DFT results

With DD-RSH-CAM, we obtain for Mn on Hf's site in HfZrO4 [P-1] (an ordered alloy) a distance from the Mn atom to its nearest neighbour, O (charge +3) of 1.80 Å, a displacement of the Mn atom from the lattice site (charge +3) of 0.43 Å, a distance from the Mn atom to its nearest neighbour, O (charge +1) of 1.84 Å, a displacement of the Mn atom from the lattice site (charge +1) of 0.29 Å, a distance from the Mn atom to its nearest neighbour, O (charge 0) of 1.84 Å and a displacement of the Mn atom from the lattice site (charge 0) of 0.30 Å.
Calculations on Mn on Ti's site in cubic SrTiO3 [Pm-3m] with r2SCAN (remark: this charge state isn't settled) yield a distance from the Mn atom to its nearest neighbour, O (charge +3) of 1.81 Å and a displacement of the Mn atom from the lattice site (charge +3) of 0.01 Å.